{"compound": "Cd2ZnTe3", "space_group": "Cc", "method": "r²SCAN+rVV10", "formation energy [eV atom⁻¹]": -0.5}
{"compound": "AgCdAlTe3", "space_group": "Cm", "method": "r²SCAN+rVV10", "magnetization M [μB/atom]": 0.0}
{"compound": "Cs2KSbBr6", "space_group": "Fm-3m", "method": "r²SCAN", "formation energy [eV atom⁻¹]": -1.5}
{"compound": "half-Heusler MgCuBi", "space_group": "F-43m", "system": "(110) surface", "method": "r²SCAN", "WF [eV]": 4.0}